DFT results

## monoclinic hafnium(IV) oxide, La substitutional on Hf next to a Nb substitutional on Hf (La_Hf–Nb_Hf), charge +2, spin 1, about C1 symmetry, nucleus: O with 3 Hf at 2.13 to 2.29 Å and 1 O at 2.36 Å, with the most spin
HSE results
l = 1 component of the spin population in the atom's PAW sphere: 0.649 electrons

## theta-Al2O3 (C2/m), vacancy of O next to a vacancy of O, charge +1, spin 1/2, on the O site with 3 Al at a mean 1.83 Å and the O site with 3 Al at a mean 1.79 Å, about C1 symmetry, nucleus: O with 3 Al at 1.76 to 1.84 Å, 3.47 Å from the atom with the most spin
HSE results
remark: this charge is never the stable one
l = 1 component of the spin population in the atom's PAW sphere: 0.011 electrons

## monoclinic zirconium(IV) oxide (P21/c), Ga substitutional on Zr next to a N substitutional on O (Ga_Zr–N_O), charge -1, spin 1/2, on the O site with 3 Zr at a mean 2.09 Å, about C1 symmetry, nucleus: O with 4 Zr at 2.13 to 2.30 Å, 3.06 Å from the atom with the most spin
HSE results
remark: this charge is never the stable one
l = 1 component of the spin population in the atom's PAW sphere: 0.008 electrons